DFT results

[rev-vdW-DF2] alpha-quartz SiO2(10-10) carrying 7.6 vicinal silanols per square nanometre, band of the O-H stretch of weakly hydrogen-bonded OH bonded to Si (3 modes per cell) at the reacting site before the step O-H* + HfCl4 → O-HfCl3* + HCl, simulation cell of 1.3 nm² (remark: such values missed their lab check in r2SCAN+rVV10): mean harmonic wavenumber weighted by IR intensity = 3468 1/cm
[r2SCAN on HSE06 geometries] InGaZnO4 (P2/m), W on Ga's site, Ga and Zn ordered in rows, charge +1, spin 1, about Cs symmetry, nucleus: W with 5 O at 1.88 to 2.14 Å, part of the defect and with the most spin (remark: transition-metal guests' couplings missed their lab check; the orbital term is left out, and may be large; the isotropic part lacks core polarization; in a test radical the isotropic part was over 25% off the all-electron value): b(¹⁸³W) (hyperfine tensor with A∥ = a + 2b) = 13.4 MHz
[optB88-vdW//rev-vdW-DF2] CH2CCH/Ir(100) (remark: the same calculation in rev-vdW-DF2 missed its lab check): E_f (vs. CH4(g), H2(g)) = 1.72 eV
[RPBE//r2SCAN+rVV10] GaN (0001) slab carrying 0.75 F per top Ga, ligand transfer F* + SiHCl(CH3)2 → Cl* + SiHF(CH3)2, which hands Cl to a top Ga atom (originally bonded to 3 N and 3 F), cell area 1.40 nm² (remark: not checked against measurements; the polar slab has an unscreened field): ΔE_min of the bound states found relative to the separated reactants = -0.96 eV